With r²SCAN, we obtain for Ti on Si's site next to a vacancy of N in beta-Si3N4 (space group P63/m) (charge +1, on the N site with 3 Si at 1.73 Å, atom: Ti with 4 N at 1.86 to 2.76 Å, part of the defect) (remark: the vacancy's electrons may be shared out unevenly) a net Bader charge on Ti in the ground state of 1.93 e.
Calculations on a surface Ti atom (bonded to H and 5 N; 0.1 Å above the adsorbate-free surface's top heavy atom) beside reacted HF (split into F (on Ti) and H (on Ti)) on bare TiN(100) (coverage 0.86 per nm²) with r2SCAN on r2SCAN+rVV10 geometries (remark: other products may be lower) yield a Ti Bader charge (ground state) of 1.89 e and a Ti Bader charge (core-hole state, incl. hole charge) of 1.50 e.
With r²SCAN, we obtain for Ti diffusion via vacancies in W (tungsten) (space group Im$\bar{3}$m, #229) (W-site substitutional–vacancy pair, vacancy also on the W site) a titanium Bader net charge in the minimum-energy state of 1.28 e, a m_Ti, lowest-energy state of 0.0 μB, a relaxation volume in the lowest-energy state of -5.3 Å³ and a closest Ti-W contact in the lowest-energy structure of 2.75 angstrom.
Calculations on a surface Ti atom (bonded to 4 O, and to F of the adsorbate; 0.8 Å below the adsorbate-free surface's top heavy atom) beside reacted MoF6 (split into F5Mo (on O and Ti) and F (on Ti)) on bare anatase TiO2(101) (coverage 0.86 per nm²) with r2SCAN on r2SCAN+rVV10 geometries (remark: other products may be lower) yield a Ti Bader charge (ground state) of 2.33 e.
Calculations on Ti on free-standing pristine graphene under +4% biaxial strain (tensile) (where the adatom comes to rest) with r2SCAN+rVV10 yield a net atomic charge of Ti from Bader analysis of 1.24 e and a shortest Ti-C distance of 2.28 angstrom.
Calculations on a Ti atom (bonded to 1 O at 2.00 Å and 5 N at 2.08 to 2.28 Å; in the electrode's outer plane) in a stack of TiN(001)/a-SiO$_2$/TiN(001) stack with 1.7 extra O atoms per nm² with r²SCAN (remark: one small model of the interface) yield a Ti Bader charge (ground state) of 2.02 e.
With r²SCAN, we obtain for an added Ti atom (bonded to 6 O at 1.77 to 2.65 Å; 3.2 Å into the monoclinic HfO2(010) from the electrode's outer plane) at Ti on Hf's site (3.2 Å into the monoclinic HfO2(010) from the electrode's outer plane) in a stack of TiN(001)/m-HfO$_2$(010)/TiN(001) (+3.7 O/nm²) (remark: one small model of the interface) a Ti Bader charge (ground state) of 2.32 e and a change in the atom's electron count on creating its core hole, for bands within about 1 eV of the Fermi level of 1.11.
With r2SCAN+rVV10, we obtain for one titanium atom on an unsupported 1H-phase MoS$_2$ monolayer with one sulfur vacancy on the upper side (as-landed position, atom supplied from below) a net atomic charge of Ti from Bader analysis of 1.32 e, a site-projected moment of Ti (Hirshfeld scheme) of 1.82 μB, a total spin moment M$_{tot}$ of 4 μB, a shortest Ti-S distance of 2.38 angstrom and a shortest Ti-Mo distance of 2.98 angstrom.